Simulation summary

Mo2 S8 V1 Zr1 (No. 44), W_Mo, 1 in 4
functional: r²SCAN+D3(BJ)
cell length a: 3.268 Å
lattice parameter b: 24.33 Å
lattice constant c: 5.666 Å
avg. dopant–NN distance (6 neighbors): 2.418 Å
change in average atomic volume: 0.078 %

C2 Ta1 Zr1 (No. 166), Ti_Zr, 1 in 8
functional: DFT-r2SCAN
cell length a: 3.222 Å
lattice constant c: 31.64 Å
avg. dopant–NN distance (6 neighbors): 2.267 Å
change in average atomic volume: -1.304 %

Pt3 Se4 (No. 166)
functional: r²SCAN+rVV10
cell length a: 3.741 Å
lattice constant c: 34.62 Å

K2Ag2TiS4 (C222)
functional: DFT-r2SCAN
cell length a: 5.943 Å
lattice parameter b: 12.98 Å
lattice constant c: 5.909 Å

Ag1 La1 Y1 Zn1 (No. 216), Au_Ag, 1 in 8
functional: DFT-r2SCAN
cell length a: 7.402 Å
avg. dopant–NN distance (8 neighbors): 3.171 Å
change in average atomic volume: -0.216 %

B19 TiPd (No. 51), Co_Pd, 25% Co
functional: DFT-r2SCAN
cell length a: 4.451 Å
lattice parameter b: 2.792 Å
lattice constant c: 4.784 Å
avg. dopant–NN distance (12 neighbors): 2.754 Å
change in average atomic volume: -3.741 %

Sb3 Sc10 Te3 (No. 189), Bi_Sc (next to 3 Sb, 2 Sc and 3 Te), 1 in 20
functional: DFT-r2SCAN
cell length a: 8.601 Å
lattice constant c: 5.858 Å
avg. dopant–NN distance (8 neighbors): 3.166 Å
change in average atomic volume: 2.968 %

Fe3 H1 Na3 O23 Se6 (No. 1)
functional: DFT-PBEsol
cell length a: 8.203 Å
lattice parameter b: 8.787 Å
lattice constant c: 9.165 Å